Calculated properties

MgGd2FeO6 (C2/m), at 6 GPa | optPBE-vdW | electronic DOS in a window of about ±0.2 eV centered on the Fermi energy 0.509 states/eV per atom | spin polarization near the Fermi level -100 % | largest local spin magnetic moment μ_spin 6.775 μ_B
Mo2Ru3 intermetallic (No. 156), 8 GPa | DFT-r2SCAN | electronic DOS in a window of about ±0.2 eV centered on the Fermi energy 0.855 states/eV per atom
CoSnAl2 intermetallic (No. 63) | r2SCAN+rVV10 | electronic DOS in a window of about ±0.2 eV centered on the Fermi energy 0.388 states/eV per atom
3R-niobium disulfide, 1 GPa | vdW-DF-cx | electronic DOS in a window of about ±0.2 eV centered on the Fermi energy 0.915 states/eV per atom | mean Fermi velocity ⟨vF⟩ 2.403 10⁵ m/s
barium magnesium lead oxide Ba6MgPbO2 (No. 225) | DFT (LDA) | electronic DOS in a window of about ±0.2 eV centered on the Fermi energy 0.996 states/eV per atom
Ti2NbGa2 intermetallic (No. 127) | BLYP | electronic DOS in a window of about ±0.2 eV centered on the Fermi energy 0.989 states/eV per atom
Sn2ZrS3Te3 (No. 156) | r2SCAN+rVV10 | electronic DOS in a window of about ±0.2 eV centered on the Fermi energy 0.201 states/eV per atom
Ca2N2Br (No. 15), +1% (010) biaxial strain | DFT-PBEsol (remark: doubtful: the average over energy may be far from the value at the Fermi level itself, and can even change the other way) | electronic DOS in a window of about ±0.2 eV centered on the Fermi energy 0.406 states/eV per atom
hafnium palladium arsenide Hf2PdAs4 (No. 115) | sX-LDA | electronic DOS in a window of about ±0.2 eV centered on the Fermi energy 0.297 states/eV per atom
MgTiGa2 (P4/mmm) | WC | electronic DOS in a window of about ±0.2 eV centered on the Fermi energy 0.377 states/eV per atom | mean Fermi velocity ⟨vF⟩ 5.323 10⁵ m/s | arithmetic mean of the Voigt and Reuss shear moduli 65.80 GPa | Young's modulus E in the Hill approximation 159.2 GPa | C11 169.8 GPa | C12 34.34 GPa
ordered AlSe0.2S0.8 (No. 71), fixed Sc5SeS4 cell | DFT (LDA) | electronic DOS in a window of about ±0.2 eV centered on the Fermi energy 0.433 states/eV per atom
Al3Mo5 intermetallic (No. 44) | DFT-r2SCAN | electronic DOS in a window of about ±0.2 eV centered on the Fermi energy 0.672 states/eV per atom
Mn3Ir intermetallic (No. 139), under biaxial strain of +2.4% in the (001) plane, other dimensions fixed | DFT-PBEsol | electronic DOS in a window of about ±0.2 eV centered on the Fermi energy 1.407 states/eV per atom | spin polarization near the Fermi level 7.41 % | largest local spin magnetic moment μ_spin 0.976 μ_B | E_strain 25.82 meV atom⁻¹ | half-trace of the in-plane stress tensor (compression negative) 14.40 GPa [observed: unstrained Mn3Ir (L12 (AuCu3 type), Pm-3m): ordered moment = 2.6 μB (for Mn)]
NbV5C2As2 (Amm2) | DFT-PBEsol (remark: doubtful) | electronic DOS in a window of about ±0.2 eV centered on the Fermi energy 0.717 states/eV per atom
Ir3Pt (I4/mmm) | DFT-PBEsol | electronic DOS in a window of about ±0.2 eV centered on the Fermi energy 1.174 states/eV per atom
Sc2Pb (P4/nmm) | DFT-r2SCAN | electronic DOS in a window of about ±0.2 eV centered on the Fermi energy 0.590 states/eV per atom